[r²SCAN+D3(BJ)] O (P4₂/mnm, tetragonal), at 3 GPa: total magnetic moment per atom = 1.00 μB/atom
[r2SCAN] AlLiSe₂ (I4̄2d, tetragonal): crystal density = 3.434 g cm⁻³, mean nearest-neighbor separation = 2.436 Å, cell length a = 5.870 Å, lattice parameter c = 10.77 Å, mean distance d_avg of the 4 nearest atoms from the Al site = 2.395 Å